DFT results

We ran r²SCAN+rVV10 on GeS7Sb4(103) surface (#11) (S termination above S, a half-occupied layer of Ge2S2, Sb, Sb, S, Sb and S) and found that its outer atoms move out from slab middle (S) is -0.20 Å.
We ran r²SCAN+rVV10 on ordered Hg0.75Cd0.25Se(010) surface (#31) (HgCdSe2 termination above Hg2Se2) and found that its outer atoms move out from slab middle (Se) is 0.26 Å, its outer atoms move out from slab middle (Cd) is -0.68 Å and its outer atoms move out from slab middle (Hg) is -0.66 Å.
When Au4Yb(110) surface (#87) (Au termination above Au and Yb) is calculated with r2SCAN, the outer atoms move out from slab middle (Au) is -0.16 Å.
When the (001) surface of SrSnS2 (P21/c) (ending in S over Sn) is calculated with r²SCAN+rVV10, the outer atoms move out from slab middle (S) is -0.12 Å.
We ran r²SCAN+rVV10 on the (010) surface of AsS2 (P-1) (ending in S over S and As) and found that its outer atoms move out from slab middle (S) is 0.04 Å.
When akermanite Ca2MgO7Si2(001) surface (a half-occupied layer of Ca termination above 2 O) is calculated with r2SCAN, the outer atoms move out from slab middle (Ca) is -0.53 Å.
We ran r2SCAN on the (010) surface of Cr2C (Pnnm) (ending in Cr over C) and found that its outer atoms move out from slab middle (Cr) is -0.11 Å.
We ran r2SCAN on the (111) surface of cubic BaF2 (Fm-3m) (ending in F over Ba) and found that its outer atoms move out from slab middle (F) is -0.11 Å.